{"compound": "SrNiAuCd", "space_group": "R3m", "system": "+1.5% biaxial strain in the (11-20) plane", "method": "DFT (LDA)", "volume per atom [Å^3/atom]": 22.2}